DFT results

ScGa2Y3N6 [C2/m] / DFT-PBEsol / transverse speed of sound in a polycrystal 3.363 km/s / elastic Debye temperature 487.9 K